DFT results

We ran r2SCAN meta-GGA on Zn3Y (space group Pnma, orthorhombic) and found that its net magnetic moment μ is 0.0 Bohr magnetons per atom.